Calculated properties

Within r²SCAN+rVV10 and r²SCAN, aluminum selenide (Cc) is found to have an elastic constant (C44) of 23.2 GPa, an elastic constant (C55) of 21.6 GPa, an elastic constant (C66) of 26.8 GPa, an elastic constant (C15) of 8.9 GPa, an elastic constant (C25) of -9.5 GPa and an elastic constant (C35) of -2.9 GPa. Within r2SCAN meta-GGA, lanthanum borogermanate stillwellite (P31) (temperature: 600 K) is found to have a cubic forces at classical thermal displacements percent of harmonic of 19, a four phonon percent of heat carrying phonons scattering of 16 and a tunnelling percent of conductivity of 35. Within r²SCAN and r²SCAN+rVV10, La3SbS6 (Cmc21) (remark: has imaginary modes) is found to have an electronic permittivity of 6.99, a refractive index of 2.64, a birefringence of 0.293, a reflectance below the gap of 0.203, an electronic polarisability of 43.1 Å³ per formula unit and a highest polar longitudinal frequency of 340 cm-1. CuVO4 (Imma) was studied in r²SCAN+rVV10, where its highest phonon frequency equals 930 cm-1, its highest longitudinal phonon frequency at gamma equals 921 cm-1, its mean phonon frequency equals 409 cm-1, its Debye temperature of the mean phonon frequency equals 785 K, its widest phonon gap equals 41 cm-1 and its zero point energy equals 76.1 meV/atom.